GaPt2Zr2 (100) (space group C2/c), film thickness 17.7 Å / MS-PBEl / work function Φ 3.74 eV
Hf2NbTe2 (space group I4/mmm), sheet, 3 layers / rev-vdW-DF2 / work function Φ 4.12 eV
CaNiSb2 (space group P4/nmm), (100) surface, 10.8 Å film / HSE06 / work function Φ 4.22 eV
V5MnFe4 (space group P4/mmm), (110) surface, 4.0 Å film / r2SCAN (remark: doubtful) / work function Φ 4.43 eV
Al5Fe4Ni (110) (space group P4/mmm), film thickness 4.0 Å / PBEsol / work function Φ 4.50 eV
Pt3Sr2Zn6, (10-10) thin film, approximately 13 Å thick, indexed in the unit cell of the ordered structure / PBEsol / work function Φ 3.38 eV
Sc4CoCu3 (space group P4/mmm), (110) surface, 6.7 Å film / HISS (remark: doubtful) / work function Φ 3.51 eV
ScAg4 (space group I4/m), (110) surface, 4.6 Å film / HSE06 / work function Φ 3.95 eV
In3S2Se2 (001) (space group C2/m), film thickness 6.6 Å / r2SCAN+SOC / work function Φ 4.71 eV
Co3PdNi2 (space group P3m1), (11-20) surface, 5.1 Å film / r2SCAN / work function Φ 4.42 eV
Al2Pd5Y (100) (space group I4/mmm), film thickness 8.2 Å / HSE06 / work function Φ 4.19 eV
BiPt2Sn (001) (space group Pmmn), film thickness 14.8 Å / PBEsol / work function Φ 4.22 eV
AsSTh (101) (space group P4/nmm), film thickness 3.6 Å / r2SCAN+D4 / work function Φ 3.70 eV
Pd8Sb2Sn (110) (space group C2/m), film thickness 7.8 Å / HSE06 / work function Φ 4.59 eV
B2Mn2Zr (100) (space group I4/mmm), film thickness 6.7 Å / PBEsol / work function Φ 4.45 eV
Co3NiCu2 (space group P-6m2), (11-20) surface, 7.4 Å film / r2SCAN / work function Φ 4.43 eV
alpha-Ti (10-11), film thickness 19.8 Å / PBEsol / work function Φ 4.11 eV; vs observed: Ti (P63/mmc): work function 4.3 eV (approximate value)
Co3GaMg2 (10-10) (space group P63/mmc), film thickness 12.6 Å / r2SCAN / work function Φ 3.83 eV
AgSbSe3 (100) (space group C2/m), film thickness 20.4 Å / PBEsol / work function Φ 5.23 eV
Au2NiSb6 (11-20) (space group P-31m), film thickness 10.2 Å / HSE06 / work function Φ 4.67 eV
BaCu2P2 (100) (space group I4/mmm), film thickness 7.9 Å / vdW-DF2 / work function Φ 3.96 eV
Mo4TaW3 (010) (space group Immm), film thickness 11.2 Å / r2SCAN / work function Φ 4.68 eV
NiPd3Zn2 (010) (space group Cmmm), film thickness 19.0 Å / PBEsol / work function Φ 4.91 eV
Zr2TiN (space group Immm), (100) surface, 8.2 Å film / HSE06 / work function Φ 2.73 eV